Computed values

Compound & Symmetry & Theory & Calculated band gap [eV] \\
\hline
Pd$_{3}$Al & Pm$\bar{3}$m, #221 & hybrid DFT (HSE06) & 0.00 \\